First-principles data

According to r²SCAN+rVV10, trigonal scandium(III) telluride (P-3m1) has a total magnetic moment per atom of 0.00 Bohr magnetons per atom.